r²SCAN gives Cu2InAlO5 [P63/mmc] a density of states N(E) averaged over approximately EF ± 0.4 eV of 0.354 states/eV per atom, a spin polarization near the Fermi level of -87.40 % and a largest atomic spin magnetic moment of 0.660 μB.
r2SCAN+D3(BJ) gives LaCu2Si2 [I4/mmm] (+4.5% uniaxial strain along [110]) a density of states N(E) averaged over approximately EF ± 0.2 eV of 0.280 states/eV per atom.
PBE+D3(BJ) gives CdTe a computed min. direct gap of 0.750 eV. Measurements on it find a band gap of 1.56 eV (zincblende, 300 K).
PBE+D3(BJ) predicts that Sb2STe2 [P3m1] ((0001) biaxial strain, ε = -3.6%) has an a-axis length of 3.993 Å, a lattice parameter c of 29.84 Å, a theoretical density of 6.417 g/cc, a mean NN distance of 2.888 Å, a d_min(Te–first shell) of 2.936 Å and a longest Te–neighbour distance in the first coordination sphere of 3.138 Å.
HSE06@PBE predicts that Sr2SO5 [C2/m] has a computed VBM–CBM gap of 4.72 eV.
r²SCAN predicts that Na2PbO2 [C2/c] (in the Ag2PbO2 lattice) has an electron effective mass m* of 0.93 m0.
r2SCAN+D3(BJ) gives wurtzite CuI a bulk modulus of 48 GPa. In experiments on CuI (F-43m), the bulk modulus is 35.5 GPa.
r²SCAN gives a 2D sheet of Hf2Ti2S4TeSe3 (uniaxial ε = -1.5% along the shortest lattice translation) (remark: doubtful) an E_vac − E_CBM of 5.41 eV.
GW (G0W0 from PBE) gives KH2PO3S [Cm] a computed VBM–CBM gap of 7.35 eV.
PBEsol predicts that Ag2CuAl [P3m1] (at a pressure of 2.5 GPa) has a volume per atom of 14.7 A^3/atom.
PBE+D3(BJ) gives 3R-MoSe2 ((0001) biaxial strain, ε = -1%) an a-axis length of 3.251 Å, a lattice parameter c of 19.10 Å, a theoretical density of 7.235 g/cc, a mean NN distance of 2.522 Å, a d_min(Mo–first shell) of 2.521 Å and a longest Mo–neighbour distance in the first coordination sphere of 2.523 Å. In the lab, unstrained MoSe2 (2H, P63/mmc) shows a density of 6.9 g/cm³. In the lab, unstrained MoSe2 (3R, R3m) shows a = 3.292, c = 19.392 Å.
PBEsol predicts that Mg3ZnO4 [R-3m] has a ΔHf of -2.46 eV per atom.